Formula	Symmetry	Theory	Direct-transition absorption onset at α = 1 × 10⁴ cm⁻¹ [eV]	Theoretical absorption onset relative to the band gap [eV]	Direct-transition absorption onset at α = 10 × 10⁴ cm⁻¹ [eV]	Linear absorption coefficient (direct transitions, 589 nm) [per μm]	η_max of an ideal 0.5 μm thick solar cell (direct transitions only) [%]
MgMnGa2O6	R3	r2SCAN+U shifted to the HSE06 gap	4.24	0.12	4.38	0.00	0.0
Cs3LaSb2O6	P-3m1	r2SCAN shifted to the HSE06 gap	4.07	0.02	4.24	0.00	0.0
C10H8N8Pt	C2/c, monoclinic	r2SCAN+rVV10 shifted to the HSE06 gap	2.89	0.02	3.12	0.00	5.3
C4H7CuNO5	P21/c	r2SCAN+rVV10 shifted to the HSE06 gap	4.46	0.43	5.75	0.00	0.0
C4H6N2O6	P-1, triclinic	r2SCAN+rVV10 shifted to the HSE06 gap	4.98	0.23	5.82	0.00	0.0
Gd(TeO3)F	P2_1/m, monoclinic	r2SCAN shifted to the HSE06 gap	4.60	0.12	5.46	0.00	0.0
Rb2KCdBr5	I4/mcm, tetragonal	r2SCAN+rVV10 shifted to the HSE06 gap	4.28	0.21	5.02	0.00	0.0
C12H18N8O6	P-1, triclinic	r2SCAN+rVV10 shifted to the HSE06 gap	3.99	0.01	4.04	0.00	0.0
CoOs2F12	P-1, triclinic	r2SCAN+U+rVV10 shifted to the HSE06 gap	3.42	0.16	4.95	0.00	1.3
Cs4KReO6	C2/m	r2SCAN shifted to the HSE06 gap	3.89	0.34	4.16	0.00	0.1
CdZn(SeCN)4	I-4, tetragonal	r2SCAN shifted to the HSE06 gap	4.48	0.29	4.59	0.00	0.0
ordered Mg0.5Cd0.5S	C2/m, monoclinic	r2SCAN shifted to the HSE06 gap	3.23	0.17	4.18	0.00	2.5
C3H8ON2	Fdd2, orthorhombic	r2SCAN+rVV10 shifted to the HSE06 gap	6.60	0.72	6.80	0.00	0.0
C10H12CuN4O4	P2_1/c, monoclinic	r2SCAN+rVV10 shifted to the HSE06 gap	4.21	0.00	4.21	0.00	0.0
C18H15BrNO3P	P-1, triclinic	r2SCAN+rVV10 shifted to the HSE06 gap	4.79	0.04	4.95	0.00	0.0
BaLaAlO4	P2_12_12_1, orthorhombic	r2SCAN shifted to the HSE06 gap	6.26	0.19	6.50	0.00	0.0
C6H8CdCl2N2	P2_1/m, monoclinic	r2SCAN+rVV10 shifted to the HSE06 gap	4.52	0.31	4.79	0.00	0.0
NaCmNb4O12	I4/mmm, tetragonal	r2SCAN shifted to the HSE06 gap	3.74	0.95	4.17	0.00	0.6
Na4SrBr6	Cmcm, orthorhombic	r2SCAN+rVV10 shifted to the HSE06 gap	5.52	0.11	6.24	0.00	0.0
BaAlPaO5	C2/c	r2SCAN shifted to the HSE06 gap	5.65	0.34	6.01	0.00	0.0
MgH2Cl2	C2/m	r2SCAN+rVV10 shifted to the HSE06 gap	7.65	0.00	7.91	0.00	0.0
RbLaCdSe3	Cmcm, orthorhombic	r2SCAN+rVV10 shifted to the HSE06 gap	3.01	0.07	3.66	0.00	4.4
K2(PF6)F2	C2/m, monoclinic	r2SCAN shifted to the HSE06 gap	4.63	0.27	5.35	0.00	0.0
MgMnTeO6	P312, trigonal	r2SCAN+U shifted to the HSE06 gap	4.14	0.27	4.35	0.00	0.0
Na6OCl4	R-3c	r2SCAN shifted to the HSE06 gap	3.68	0.33	6.51	0.00	0.9
AgTaF6	R-3, rhombohedral	r2SCAN shifted to the HSE06 gap	5.57	0.15	5.58	0.00	0.0
VCl3·6H2O	P21/c	r2SCAN+U+rVV10 shifted to the HSE06 gap	3.56	0.14	6.17	0.00	0.3
SrH2Cl2	C2/m, monoclinic	r2SCAN+rVV10 shifted to the HSE06 gap	7.52	0.14	7.68	0.00	0.0
C16H10BrF3N2O	P-1, triclinic	r2SCAN+rVV10 shifted to the HSE06 gap	4.20	0.05	4.39	0.00	0.0
C9H16N3O2P	P2_1, monoclinic	r2SCAN+rVV10 shifted to the HSE06 gap	5.33	0.14	5.75	0.00	0.0
Sr6Sb2O11	P1, triclinic	r2SCAN shifted to the HSE06 gap	4.86	0.55	5.60	0.00	0.0
Li3AuS2	Ibam, orthorhombic	r2SCAN shifted to the HSE06 gap	3.37	0.57	3.83	0.00	2.3